DFT results

When intermetallic Co2Pt in C2/m is calculated with r2SCAN, the net magnetization is 1.45 Bohr magnetons per atom.
We ran r2SCAN on Na3Sc2PaSe6 in C2/m and found that its net magnetization is 0.00 Bohr magnetons per atom.
When intermetallic Fe2Pd6Al in Fmmm is calculated with r2SCAN, the net magnetization is 0.88 Bohr magnetons per atom.
When Ni3Mn2Cr(PO4)6 in P1 is calculated with r²SCAN+U, the net magnetization is 0.39 Bohr magnetons per atom.
When Na4YNp3Se8 (sodium yttrium neptunium selenide) in R-3m is calculated with r²SCAN+rVV10, the net magnetization is 0.75 Bohr magnetons per atom.
We ran r2SCAN on CaZnIrO5 (calcium zinc iridium oxide) in C2/c and found that its net magnetization is 0.00 Bohr magnetons per atom.
When C14H16CuN2O6 in P-1 is calculated with r²SCAN+rVV10, the net magnetization is 0.03 Bohr magnetons per atom.
When NaNpO2(OH)2 in P212121 is calculated with r²SCAN+U, the net magnetization is 0.25 Bohr magnetons per atom.
When NaTlMoCl6 (sodium thallium molybdenum chloride) in P-31c is calculated with r²SCAN+U+rVV10, the net magnetization is 0.00 Bohr magnetons per atom.
When cupric selenate in P-1 is calculated with r²SCAN+U, the net magnetization is 0.00 Bohr magnetons per atom.
We ran r2SCAN on V4CH3 in R-3m and found that its net magnetization is 0.13 Bohr magnetons per atom.
When Fe5Co6Si (iron cobalt silicide) in Immm is calculated with r2SCAN, the net magnetization is 2.11 Bohr magnetons per atom.
When intermetallic Fe2CoIr3 in Cmmm is calculated with r2SCAN, the net magnetization is 0.00 Bohr magnetons per atom.
When ZnNi5Se8 in F-43m is calculated with r2SCAN, the net magnetization is 0.15 Bohr magnetons per atom.
When La5In2Ge2 (lanthanum indium germanide) in Cmce is calculated with r2SCAN, the net magnetization is 0.00 Bohr magnetons per atom.
When intermetallic Sc5Co2RhIn2 in P4/mbm is calculated with r2SCAN, the net magnetization is 0.00 Bohr magnetons per atom.